DFT results

TiZn<sub>4</sub>Zr<sub>5</sub> in P4/mmm, V<sub>Zn</sub><sup>×</sup> (site 1 of 2), 40-atom cell, from the pure elements by HSE06 (remark: doubtful: it includes the strain energy of another functional's geometry) => formation energy 1.98 eV
CuGaLaMg in F-43m by r²SCAN => lattice constant a 6.995 Å
Cu<sub>2</sub>MgO<sub>3</sub> in Pmmn, Sb<sub>Mg</sub>, 1 in 8 by LDA => density of states within about 0.4 eV of the Fermi level 0.425 states/eV per atom
Zr5Sb3 in P63/mcm, neutral Zr vacancy (8-fold site), 32-atom cell by r2SCAN-L => density of states within about 0.4 eV of the Fermi level 0.825 states/eV per atom
AuS<sub>2</sub>Sb in P-1, V<sub>S</sub><sup>×</sup> (site 2 of 2), 32-atom cell, from the pure elements by r2SCAN+D3(BJ) => formation energy 1.67 eV
CoSi<sub>3</sub>Zr<sub>3</sub> in C2/m, V<sub>Zr</sub><sup>×</sup> (10-fold site), 42-atom cell by PBEsol => density of states within about 0.4 eV of the Fermi level 0.546 states/eV per atom
As<sub>2</sub>Nb<sub>3</sub>P in Imm2, (010) surface, 10.2 Å film by HSE06 => calculated band gap 0.00 eV
HoCu2Si2 in I4/mmm, #139 by r²SCAN => net magnetic moment 0.79 μB per atom
CSiTi<sub>2</sub> MAX phase, C<sub>Si</sub><sup>×</sup>, 32-atom cell by r2SCAN+D3(BJ)-ATM => density of states within about 0.4 eV of the Fermi level 0.387 states/eV per atom
In<sub>2</sub>PdZr in P4/mmm, (110) surface, 6.8 Å film by PBEsol => work function 4.20 eV
BeTe<sub>2</sub>Zn in I-42d, Ga<sub>Zn</sub>, 1 in 8 by r2SCAN+D4 => substitution energy 1.38 eV
CuGeSr in P-6m2 by r²SCAN => lattice constant a 4.167 Å, lattice constant c 4.661 Å
C<sub>4</sub>HfNbV<sub>2</sub> in R3m, Mn<sub>V</sub> (site 1 of 4), 25% Mn by r²SCAN => lattice constant a 3.106 Å, lattice constant c 59.46 Å, mean distance from the doped site to its 6 nearest neighbours 2.104 Å, change in volume per atom -0.343 %
Pt<sub>5</sub>S<sub>4</sub>Se<sub>5</sub>Te in P3m1, V<sub>Pt</sub><sup>×</sup> (site 4 of 5), 45-atom cell, from the pure elements by r²SCAN (remark: doubtful: it includes the strain energy of another functional's geometry) => formation energy 3.41 eV
Ba<sub>2</sub>S<sub>4</sub>V in I4/mmm by MACE-MPA-0 (machine-learned potential) => volume 24.9 Å³ per atom
Ca<sub>5</sub>Mg in P-6m2, (11-20) surface, 7.6 Å film by PBEsol => work function 2.70 eV
Hg<sub>4</sub>MgTe<sub>5</sub> in Cm, Br<sub>Te</sub> (site 5 of 5), 1 in 15 by PET-OMAD-S (machine-learned potential) => substitution energy -0.78 eV
InMgPdTi in P4mm by PET-OMat-S (machine-learned potential) => formation energy -0.39 eV per atom
V7Ge in I4/mmm, neutral Ge vacancy, 32-atom cell by LDA => density of states within about 0.4 eV of the Fermi level 1.352 states/eV per atom
As<sub>6</sub>BGa<sub>5</sub> in Cm, V<sub>As</sub><sup>×</sup> (site 3 of 6), 72-atom cell by HSE06 => calculated widest gap near the Fermi level 0.574 eV, calculated gap between filled and empty levels 0.000 eV
SrHfPt in P4/nmm, Sc substituting for Hf, 1 in 8 by PET-OMat-S (machine-learned potential) => substitution energy -0.25 eV
La<sub>2</sub>Ni<sub>3</sub>Si<sub>2</sub> in C2/m, (001) surface, 17.8 Å film by r²SCAN => work function 3.65 eV
SeSi<sub>2</sub> in Cmcm, two-dimensional crystal, 1 layer by r2SCAN+rVV10 => calculated band gap 0.25 eV
TiSiC2 in P63mc, Ga substituting for Si, 1 in 8 by r²SCAN => lattice constant a 3.260 Å, lattice constant c 10.26 Å, mean distance from the doped site to its 4 nearest neighbours 2.042 Å, change in volume per atom 0.875 %